HSE06 (relaxed in HSE06) run on an O vacancy holding two H in amorphous In-Ga-Zn oxide (In:Ga:Zn = 1:4:1), 7 sampled sites that can trap electrons, Fermi level at the conduction band minimum (remark: a learned potential made the glass; not checked against measurements) finished: fraction of sites where charge state +2 has the lowest formation energy = 57 %, fraction of sites where charge state 0 has the lowest formation energy = 43 %
HSE06 run on V_O in amorphous In-Ga-Zn-O (In:Ga:Zn = 5:1:3 at. ratio), n = 22 electron-trap sites, E_F = E_CBM (remark: a learned potential made the glass; not checked against measurements) finished: fraction of sites where charge state +2 has the lowest formation energy = 95 %, fraction of sites where charge state 0 has the lowest formation energy = 5 %
r2SCAN run on O vacancy holding two H in amorphous In-Zn oxide (In:Zn = 1:1), n = 7 electron-trap sites, E_F = E_CBM (remark: a learned potential made the glass; not checked against measurements) finished: fraction of sites where charge state +2 has the lowest formation energy = 100 %
r2SCAN run on V_O in a-In-Zn-O (In:Zn = 2:1), n = 23 electron-trap sites, E_F = E_CBM (remark: a learned potential made the glass; not checked against measurements) finished: fraction of sites where charge state +2 has the lowest formation energy = 100 %